With r²SCAN+rVV10, we obtain for 3R-Nb2CS2 a mean Nb Bader volume of 11.4 Å3, a mean C Bader volume of 12.0 Å3 and a mean S Bader volume of 22.7 Å3.
Calculations on PuNi3-type PrNi3 with DFT-r2SCAN yield a mean Pr Bader volume of 18.4 Å3 and a mean Ni Bader volume of 13.8 Å3.
Calculations on GaIrO4 [#14] with DFT-r2SCAN yield a mean Ga Bader volume of 7.0 Å3, a mean Ir Bader volume of 11.2 Å3 and a mean O Bader volume of 11.0 Å3.
Calculations on cubic sodium antimonide [#225] with r²SCAN+rVV10 yield a mean Na Bader volume of 11.0 Å3 and a mean Sb Bader volume of 69.3 Å3.
With DFT-r2SCAN, we obtain for Ag3GaSe3 [#14] a mean Ag Bader volume of 21.6 Å3, a mean Ga Bader volume of 13.8 Å3 and a mean Se Bader volume of 27.8 Å3.
Calculations on Nb2RuGa3 [P63/mmc] with DFT-r2SCAN yield a mean Nb Bader volume of 15.8 Å3, a mean Ru Bader volume of 18.5 Å3 and a mean Ga Bader volume of 13.8 Å3.
With DFT-r2SCAN, we obtain for Na2Ag3Zn [#166] a mean Na Bader volume of 9.8 Å3, a mean Ag Bader volume of 26.4 Å3 and a mean Zn Bader volume of 20.4 Å3.
Calculations on La2Mn3Cu9P7 [#174] with DFT-r2SCAN yield a mean La Bader volume of 19.7 Å3, a mean Mn Bader volume of 11.4 Å3, a mean Cu Bader volume of 12.0 Å3 and a mean P Bader volume of 18.5 Å3.
Calculations on Ba2Au [#225] with DFT-r2SCAN yield a mean Ba Bader volume of 36.0 Å3 and a mean Au Bader volume of 52.7 Å3.
Calculations on TiMoP2 [#44] with DFT-r2SCAN yield a mean Ti Bader volume of 9.5 Å3, a mean Mo Bader volume of 14.7 Å3 and a mean P Bader volume of 17.3 Å3.
With r²SCAN+U, we obtain for CaBiCoO5 [#14] a mean Ca Bader volume of 12.8 Å3, a mean Bi Bader volume of 14.0 Å3, a mean Co Bader volume of 9.4 Å3 and a mean O Bader volume of 16.9 Å3.
With r²SCAN+rVV10, we obtain for Mo3Se2S4 [P3m1] a mean Mo Bader volume of 12.8 Å3, a mean Se Bader volume of 24.3 Å3 and a mean S Bader volume of 22.0 Å3.
Calculations on La2YCBi [#123] with r²SCAN+rVV10 yield a mean La Bader volume of 24.6 Å3, a mean Y Bader volume of 18.7 Å3, a mean C Bader volume of 18.6 Å3 and a mean Bi Bader volume of 47.2 Å3.
With DFT-r2SCAN, we obtain for MnAuAl [#194] a mean Mn Bader volume of 12.4 Å3, a mean Au Bader volume of 27.6 Å3 and a mean Al Bader volume of 7.5 Å3.
Calculations on PtGa [#194] with DFT-r2SCAN yield a mean Pt Bader volume of 21.3 Å3 and a mean Ga Bader volume of 12.4 Å3.
With r²SCAN+U, we obtain for Fe2Pd(P2O7)2 [P21/c] a mean Fe Bader volume of 7.5 Å3, a mean Pd Bader volume of 20.0 Å3, a mean P Bader volume of 2.8 Å3 and a mean O Bader volume of 15.7 Å3.